DFT results

gas-phase dissociative ionization e⁻ + TaCl4(SMe) → TaCl3(SMe)⁺ + Cl + 2 e⁻
functional: ωB97M-V//ωB97X-D3(BJ)
remark: not checked against measurements
minimum energy thermochemically required for the reaction at 0 K: 10.54 eV

WO<sub>2</sub>H + H⁻ channel of DEA to gaseous WO<sub>2</sub>H<sub>2</sub>
functional: ωB97M-V//ωB97X-D3(BJ)
remark: not checked against measurements
minimum energy thermochemically required for the reaction at 0 K: 2.67 eV